Simulation summary

According to DFT-r2SCAN, sulvanite-type Cu3TaSe4 (P-43m) (+2.4% uniaxial strain along [111], other dimensions held) has a harmonic average of the effective mass of holes over crystal directions of 0.669 m_0, an energy relative to the unstrained structure of 2.550 meV/atom and a uniaxial normal stress (compression negative) of 1.465 GPa.
According to DFT-PBEsol, cubic aluminum gallium phosphide (Al3GaP4) (P-43m, No. 215) (+1.6% biaxial strain parallel to (111)) has a harmonic average of the effective mass of holes over crystal directions of 0.303 m_0.
According to DFT-PBEsol, monoclinic magnesium zinc oxide (Mg3Zn5O8) (Pm, No. 6) (ε_[001] = +2%, uniaxial) has a harmonic average of the effective mass of holes over crystal directions of 0.784 m_0, an energy relative to the unstrained structure of 1.583 meV/atom and a uniaxial normal stress (compression negative) of 2.295 GPa.
According to PBE+D3(BJ), Rb5PBr2 (P4/mmm) has a harmonic average of the effective mass of holes over crystal directions of 1.984 m_0.
At the DFT-PBEsol level, rhombohedral indium aluminum oxide (InAlO3) (R-3c, No. 167) (using the YAlO3 cell parameters) shows a harmonic average of the effective mass of holes over crystal directions of 0.698 m_0.
According to DFT (LDA), hexagonal MoSe2Te2W (P-6m2, No. 187) (-2.4% biaxial strain parallel to (0001)) has a harmonic average of the effective mass of holes over crystal directions of 0.476 m_0, an energy relative to the unstrained structure of 17.38 meV/atom and a half-trace of the in-plane stress tensor (compression negative) of -5.435 GPa.
At the DFT-PBEsol level, rhombohedral Mg7S4Se3 (R3m, No. 160) shows a harmonic average of the effective mass of holes over crystal directions of 0.749 m_0.
According to DFT-PBEsol, CaCl2-type CaBr2 (Pnnm) (remark: doubtful) has a harmonic average of the effective mass of holes over crystal directions of 0.874 m_0.
According to GFN1-xTB (tight binding), 27R-SiC (R3m) (-1% biaxial strain in the (0001) plane) has a harmonic average of the effective mass of holes over crystal directions of 1.089 m_0. When unstrained SiC (α, P63mc) is measured, the hole mass is 1 m_e (weighted average).
According to rSCAN, tetragonal Al2AsSb (P-4m2, No. 115) has a harmonic average of the effective mass of holes over crystal directions of 0.220 m_0.
At the DFT-PBEsol level, hexagonal LiO (P63/mmc) (-0.75% biaxial strain in the (0001) plane) (remark: doubtful) shows a harmonic average of the effective mass of holes over crystal directions of 2.883 m_0.
At the DFT-PBE level, MgCd2ZnSe4 (I-4) shows a harmonic average of the effective mass of holes over crystal directions of 0.267 m_0, a Voigt–Reuss–Hill shear modulus of 17.63 GPa, a Hill-averaged Young's modulus of 47.09 GPa, a C11 of 61.89 GPa and a C12 of 40.80 GPa.
According to DFT-PBEsol, orthorhombic barium lead zirconium oxide (BaPbZr2O6) (Amm2, No. 38) (remark: doubtful) has a harmonic average of the effective mass of holes over crystal directions of 1.626 m_0.
At the DFT-r2SCAN level, orthorhombic Lu-V-Hg compound LuVHg (Fmm2, No. 42) (remark: doubtful: the gap is so narrow that the bands may be inverted) shows a harmonic average of the effective mass of holes over crystal directions of 2.966 m_0.
According to DFT-PBE, high-temperature clinoenstatite (MgSiO3) (C2/c) has a harmonic average of the effective mass of holes over crystal directions of 3.582 m_0.
At the DFT-PBE level, rhombohedral O6SiSnZn2 (R3, No. 146) (+2.4% biaxial strain parallel to (0001)) shows a harmonic average of the effective mass of holes over crystal directions of 2.858 m_0, an energy relative to the unstrained structure of 14.24 meV/atom and a half-trace of the in-plane stress tensor (compression negative) of 8.619 GPa.
According to DFT-r2SCAN, BiAl3O6 (R3) has a harmonic average of the effective mass of holes over crystal directions of 1.780 m_0, a Voigt–Reuss–Hill shear modulus of 100.7 GPa, a Hill-averaged Young's modulus of 257.9 GPa, a C11 of 377.7 GPa and a C12 of 152.3 GPa.
According to DFT-PBE, tetragonal HfO8Si2Zr (I-4m2, No. 119) (remark: doubtful) has a harmonic average of the effective mass of holes over crystal directions of 2.371 m_0.
At the DFT-PBEsol level, hexagonal strontium gallium nitride (Sr6GaN5) (P6_3/mcm, No. 193) (+1% biaxial strain parallel to (0001)) (remark: doubtful: the gap is so narrow that the bands may be inverted) shows a harmonic average of the effective mass of holes over crystal directions of 2.162 m_0.
At the DFT-PBEsol level, rhombohedral As5Br4Ca10Cl (R-3m, No. 166) shows a harmonic average of the effective mass of holes over crystal directions of 0.540 m_0.
According to DFT-PBEsol, trigonal LaAlO3 (lanthanum aluminate) (P-3m1, No. 164) has a harmonic average of the effective mass of holes over crystal directions of 1.431 m_0.
At the DFT-PBEsol level, monoclinic magnesium zinc tungsten oxide (MgZnW2O8) (P2, No. 3) (ε_[001] = -1%, uniaxial) shows a harmonic average of the effective mass of holes over crystal directions of 2.401 m_0, an energy relative to the unstrained structure of 0.785 meV/atom and a uniaxial normal stress (compression negative) of -2.119 GPa.
According to DFT-PBE, tetragonal SrSnO3 (strontium stannate) (P4/mbm, No. 127) (-1.5% biaxial strain parallel to (001)) has a harmonic average of the effective mass of holes over crystal directions of 1.003 m_0, an energy relative to the unstrained structure of 5.188 meV/atom and a half-trace of the in-plane stress tensor (compression negative) of -3.866 GPa.
According to DFT-PBE, monoclinic yttrium aluminum oxide (YAl3O6) (C2/m, No. 12) (-3.6% biaxial strain parallel to (001)) has a harmonic average of the effective mass of holes over crystal directions of 1.186 m_0, an energy relative to the unstrained structure of 33.19 meV/atom and a half-trace of the in-plane stress tensor (compression negative) of -12.87 GPa.